Computed values

Calculations on aqueous-phase Ge–H bond breaking by F⁻ attack on a GeH(GeH3)F–H cluster representing germanium (explicit solvation by 3 further H2O, 1 mol dm⁻³ etchant, by an associative mechanism) with ωB97M-V/C-PCM//B3LYP-D4 (remark: this method missed its lab check; no saddle was found, so a constrained structure stands in for it; in ωB97M-V/SMD it lies below a neighboring minimum, so is no barrier from that side) yield a Gibbs energy of the first transition state relative to the separated reactants (Ge-F forms, 25 °C) of 42.0 kJ/mol.
Calculations on the reaction of F⁻ with the SiGe oxide cluster model GeF3-OSiH3 that breaks the Ge–O bond in aqueous solution (explicit solvation by 3 further H2O, 1 mol dm⁻³ etchant, by an associative mechanism) with PBE0-D3(BJ)/SMD//B3LYP-D4 (remark: this method missed its lab check; no saddle was found, so a constrained structure stands in for it; in ωB97M-V/SMD it lies below a neighboring minimum, so is no barrier from that side) yield a Gibbs energy of the first transition state relative to the separated reactants (Ge-O forms and H transfer, 25 °C) of 41.7 kJ/mol.
Calculations on the hydrolysis of the Si–C bond in Si(OH)F2-CH2SiH3 (a cluster model of SiC or SiCO) by water in aqueous solution (3 additional explicit water molecules, pure water, associative mechanism) with r2SCAN-D4/SMD//B3LYP-D4 (remark: this method missed its lab check; in ωB97M-V/SMD it lies below a neighboring minimum, so is no barrier from that side) yield a Gibbs energy of the first transition state relative to the separated reactants (Si-O forms, 25 °C) of 32.3 kJ/mol.
Calculations on Si–O bond cleavage in Si(OH)F2-OSiH3 (a cluster model of SiO2) by F⁻ in aqueous solution (explicit solvation by 6 further H2O, 1 mol dm⁻³ etchant, by an associative mechanism) with r2SCAN-D4/SMD//B3LYP-D4 (remark: this method missed its lab check; in ωB97M-V/SMD it lies below a neighboring minimum, so is no barrier from that side) yield a Gibbs energy of the first transition state relative to the separated reactants (Si-F forms, 25 °C) of 3.4 kJ/mol, a Gibbs energy of the third transition state relative to the separated reactants (H transfer, 25 °C) of 13.8 kJ/mol and a Gibbs energy of the fourth transition state relative to the separated reactants (H transfer, 25 °C) of 16.1 kJ/mol.
With r2SCAN-D4/SMD//B3LYP-D4, we obtain for the aqueous cleavage of the Sn-O bond of Sn(OH)3-OSn(OH)3 (a cluster model of SnO2) by F⁻ (no further explicit waters, etchant at 1 mol/L, a path on which the metal first binds the new group) (remark: this method missed its lab check; in ωB97M-V/SMD it lies below a neighboring minimum, so is no barrier from that side; includes the metal's uptake of water; the metal may hold too few waters; with so few waters the separated reactants lie too high, so the etchant seems too reactive; forms with a further bridge, which can be much lower, were left out) a Gibbs energy of the first transition state relative to the separated reactants (Sn-F forms, 25 °C) of -62.0 kJ/mol.
With ωB97M-V/C-PCM//B3LYP-D4, we obtain for water-induced Si–Si bond scission in the SiH(SiH3)(OH)-SiH3 cluster model of silicon in aqueous solution (3 additional explicit water molecules, pure water, associative mechanism) (remark: this method missed its lab check; in ωB97M-V/SMD it lies below a neighboring minimum, so is no barrier from that side) a Gibbs energy of the first transition state relative to the separated reactants (Si-O forms and 2 H transfers, 25 °C) of 96.7 kJ/mol.
With PBE0-D3(BJ)/SMD//B3LYP-D4, we obtain for the aqueous oxidation of the Si-C bond of SiF3-CH3 (a cluster model of a low-k organosilicate) by H2SO5 (3 further explicit waters, etchant at 1 mol/L, its parts already together, multistep oxidation) (remark: this method missed its lab check; in ωB97M-V/SMD it lies below a neighboring minimum, so is no barrier from that side) a Gibbs energy of the first transition state relative to the separated reactants (Si-O forms and H transfer, 25 °C) of 71.7 kJ/mol.
Calculations on NH3-mediated hydrolytic Ge–Ge scission of GeH2(GeH3)-GeH3, a cluster model for germanium, in water (microsolvated by 3 additional H2O, c(etchant) = 1 mol/L, direct path without an adduct) with ωB97M-V/SMD//B3LYP-D4 (remark: this method missed its lab check; no saddle was found, so a constrained structure stands in for it) yield a Gibbs energy of the first transition state relative to the separated reactants (Ge-O forms, Ge-Ge breaks and H transfer, 25 °C) of 126.9 kJ/mol.
Calculations on Si–O bond cleavage in SiF3-OSiF3 (a cluster model of SiO2) by F⁻ in aqueous solution (explicit solvation by 3 further H2O, 1 mol dm⁻³ etchant, by an associative mechanism) with ωB97M-V/SMD//B3LYP-D4 (remark: this method missed its lab check; no saddle was found, so a constrained structure stands in for it) yield a Gibbs energy of the first transition state relative to the separated reactants (Si-F forms, 25 °C) of 32.5 kJ/mol.
With r2SCAN-D4/SMD//B3LYP-D4, we obtain for the aqueous cleavage of the Si-N bond of Si(SiH3)(NH2)2-NHSiH3 (a cluster model of silicon-rich nitride) by H3PO4 (3 further explicit waters, etchant at 1 mol/L, associative path) (remark: this method missed its lab check; no saddle was found, so a constrained structure stands in for it) a Gibbs energy of the first transition state relative to the separated reactants (Si-O forms and H transfer, 25 °C) of 14.3 kJ/mol and a Gibbs energy of the fourth transition state relative to the separated reactants (Si-N breaks, 25 °C) of -30.3 kJ/mol.
With ωB97M-V/C-PCM//B3LYP-D4, we obtain for the aqueous cleavage of the Ge-Ge bond of GeH2F-GeH3 (a cluster model of germanium) by HF2⁻ (3 further explicit waters, etchant at 1 mol/L, associative path) (remark: this method missed its lab check; no saddle was found, so a constrained structure stands in for it) a Gibbs energy of the first transition state relative to the separated reactants (Ge-F forms, 25 °C) of 40.6 kJ/mol.
Calculations on the Ta–O bond-breaking reaction of the Ta2O5 model cluster TaO(OH)2-OTaO(OH)2 with HO2⁻ (O–O bond retained) in water (extra explicit waters: 3, etchant: 1 M, path: new group binds to the metal first) with ωB97M-V/SMD//B3LYP-D4 (remark: this method missed its lab check; in ωB97M-V/SMD it lies below a neighboring minimum, so is no barrier from that side; includes the metal's uptake of water; the metal may hold too few waters; forms with a further bridge, which can be much lower, were left out) yield a Gibbs energy of the first transition state relative to the separated reactants (Ta-O forms, 25 °C) of -92.3 kJ/mol and a Gibbs energy of the second transition state relative to the separated reactants (H transfer, 25 °C) of -114.7 kJ/mol.
Calculations on peracetic acid oxidation of the Ge–Ge bond of the Ge model cluster GeHF2–GeH3 in water (stepwise oxidation mechanism, 3 additional explicit waters, etchant concentration 1 mol/L) with LC-ωPBE-D3(BJ)/SMD//B3LYP-D4 (remark: this method missed its lab check; in ωB97M-V/SMD it lies below a neighboring minimum, so is no barrier from that side) yield a Gibbs energy of the first transition state relative to the separated reactants (Ge-O forms and H transfer, 25 °C) of 31.1 kJ/mol.
Calculations on the combined attack of HF and H3O⁺ on a SiF3-OSiF3 cluster representing SiO2 with Si–O bond rupture in aqueous medium (1 M pre-complexed etchant, +3 explicit H2O, associative route) with ωB97M-V/SMD//B3LYP-D4 (remark: this method missed its lab check; in ωB97M-V/SMD it lies below a neighboring minimum, so is no barrier from that side) yield a Gibbs energy of the first transition state relative to the separated reactants (Si-F forms and H transfer, 25 °C) of 27.5 kJ/mol and a Gibbs energy of the fourth transition state relative to the separated reactants (Si-O breaks, 25 °C) of 25.0 kJ/mol.
With r2SCAN-D4/SMD//B3LYP-D4, we obtain for NH2O⁻-induced splitting of SiF3-OSiH3 (SiO2 model cluster) at its Si–O bond under aqueous conditions (explicit solvation by 3 further H2O, 1 mol dm⁻³ etchant, by an associative mechanism) (remark: this method missed its lab check; no saddle was found, so a constrained structure stands in for it; in ωB97M-V/SMD it lies below a neighboring minimum, so is no barrier from that side) a Gibbs energy of the first transition state relative to the separated reactants (Si-N forms and H transfer, 25 °C) of 31.3 kJ/mol.
Calculations on the aqueous oxidation of the Si-Ge bond of Si(OH)3-GeH3 (a cluster model of SiGe) by H2O2 (3 further explicit waters, etchant at 1 mol/L, multistep oxidation) with LC-ωPBE-D3(BJ)/SMD//B3LYP-D4 (remark: this method missed its lab check; in ωB97M-V/SMD it lies below a neighboring minimum, so is no barrier from that side) yield a Gibbs energy of the first transition state relative to the separated reactants (Si-O forms and H transfer, 25 °C) of 70.5 kJ/mol.
Calculations on the aqueous reaction SiF3-NH2 + F⁻ (Si–N cleavage, SiN_x cluster model) (explicit solvation by 3 further H2O, 1 mol dm⁻³ etchant, by an associative mechanism) with PBE0-D3(BJ)/SMD//B3LYP-D4 (remark: this method missed its lab check; no saddle was found, so a constrained structure stands in for it; in ωB97M-V/SMD it lies below a neighboring minimum, so is no barrier from that side) yield a Gibbs energy of the first transition state relative to the separated reactants (Si-F forms, 25 °C) of 29.8 kJ/mol.